DFT results

Calculations on the reaction cyclo[CH(O)CHCH2CH2CHCH]* → chd* + O* on Rh(100) (chd: 1,3-cyclohexadiene) with rev-vdW-DF2 yield a O-C distance in the transition state (breaking bond) of 2.03 Å, a magnitude of the transition state's imaginary frequency (rigid slab) of 387 cm-1, a net Bader charge on the adsorbate in the transition state of -0.64 e and a zero-point correction to the forward barrier of -0.08 eV. With r²SCAN, we obtain for an O atom (bonded to 1 In, 2 Ga and 1 Zn; 3.44 Å from the defect) at interstitial H (charge -1; as H on metal; nearest metals Zn at 1.6 Å, Ga at 1.7 Å, Ga at 3.2 Å, Ga at 3.5 Å and Zn at 3.6 Å) in a-In–Ga–Zn–O with cation ratio In:Ga:Zn = 2:3:1 (remark: such values missed their lab check; a learned potential made the glass; usually not the lowest form at this charge) a quadrupole coupling C_Q of ¹⁷O of 4.95 MHz and a field-gradient asymmetry η of 0.46. With r²SCAN, we obtain for an In atom (bonded to 6 O; to 5 O without the defect; 2.69 Å from the defect) at interstitial H (charge +1; as a hydroxyl; nearest metals Ga at 2.4 Å, Zn at 2.7 Å, In at 2.7 Å, Ga at 2.8 Å and In at 3.2 Å) in amorphous In-Ga-Zn oxide (In:Ga:Zn = 3:2:1) (remark: such values missed their lab check, which had only other elements; a learned potential made the glass) a quadrupole coupling C_Q of ¹¹⁵In of 285 MHz and a field-gradient asymmetry η of 0.80. With r²SCAN, we obtain for an In atom (bonded to 5 O; 2.67 Å from the defect) at interstitial H (charge -1; as a hydroxyl; nearest metals Zn at 2.6 Å, In at 2.7 Å, Ga at 3.4 Å, Ga at 3.5 Å and Zn at 3.6 Å) in low-density a-InGaZnO₄ (ρ = 5.24 g/cm³) (remark: not checked against measurements; a learned potential made the glass; metals trap two of the electrons, and in HSE06 such forms are almost never as stable as charge +1; includes a lasting rearrangement of the glass; without the cell's charged background, about 0.2 eV higher per unit of positive charge; with the core hole its sign may differ) an initial-state In 1s binding-energy shift (relative to its element's mean in the defect-free film) of 0.26 eV and an initial-state In 1s binding-energy shift (relative to the same atom without the defect) of 0.13 eV. Calculations on a Taᵢ center in c-Si (charge +2, 3 unpaired electrons, no free-carrier scattering, 1e20 defects/cm³) with r2SCAN + T-matrix and Boltzmann transport (remark: this method missed its lab check on dopants that give free carriers; leaves out scattering by the defect's spin or reorientation) yield a mean phonon-defect scattering rate from the force-constant change alone (1 THz) of 0.017 ns⁻¹, a mean phonon-defect scattering rate from the force-constant change alone (1.5 THz) of 0.10 ns⁻¹, a mean phonon-defect scattering rate from the force-constant change alone (2 THz) of 0.40 ns⁻¹, a mean phonon-defect scattering rate from the force-constant change alone (3 THz) of 5.6 ns⁻¹, a mean phonon-defect scattering rate from the force-constant change alone (4 THz) of 81 ns⁻¹ and a mean phonon-defect scattering rate from the force-constant change alone (6 THz) of 160 ns⁻¹. Calculations on a random distribution of Pd on the Ir sublattice of Ir in Fm3̄m (12.0 per 100 lattice sites, atoms at rest, averaged over directions) with LDA + Kubo-Greenwood on PBEsol geometries (remark: spin-orbit coupling, which is left out, would probably raise it) yield a residual resistivity of 14.8 μΩ cm and a residual resistivity per defect concentration of 1.2 μΩ cm per % of sites. With rev-vdW-DF2, we obtain for an AbC BaC-stacked antiparallel heterobilayer of MgCl₂ on SnS₂ (sites lettered from the bottom, anions in capitals, strained to a common lattice) (remark: not checked against measurements) an energy relative to AbC AcB stacking of 0.28 meV per unit cell, an interlayer spacing between the facing atomic planes of 3.092 Å, an electrostatic potential step (vacuum above minus below) of 112.9 mV, an interlayer shear mode of rigid layers of 18.7 cm-1 and an interlayer breathing mode of rigid layers of 37.8 cm-1. With RPBE//r2SCAN+rVV10, we obtain for the reaction Sr(CF3COO)2* → Sr vacancy + Sr(CF3COO)2(g) at a top Sr atom (originally bonded to 7 F) on SrF2(111) (1.29 nm² cell) (remark: not checked against measurements) a desorption energy of the etch product of 3.46 eV.